DFT results

The recoil ejection of AlCl from the surface of initially bare Al(111), then modified (added Cl: 10.9 per nm²) (kick along the outward normal to the group fragment of 1 Al and 1 Cl as a whole with ligands that it shared with its neighbours, which has 7 Al-Al and 1 Cl-Al bonds to the surface and whose Al lies 5.66 Å below the highest atom, 0.83 nm² cell at 0 K, one trajectory after a recoil of 3.125 eV) was studied in r2SCAN molecular dynamics, where its kinetic energy of the fragment of 1 Al and 1 Cl along the normal (at 17.06 fs) equals 2.65 eV, its kinetic energy of the fragment of 1 Al and 1 Cl along the normal (at 36.17 fs) equals 2.06 eV, its kinetic energy of the fragment of 1 Al and 1 Cl along the normal (at 57.13 fs) equals 1.62 eV, its kinetic energy of the fragment of 1 Al and 1 Cl along the normal (at 81.34 fs) equals 1.20 eV, its kinetic energy of the fragment of 1 Al and 1 Cl along the normal (at 111.74 fs) equals 0.78 eV and its kinetic energy of the fragment of 1 Al and 1 Cl along the normal (at 145.71 fs) equals 0.47 eV.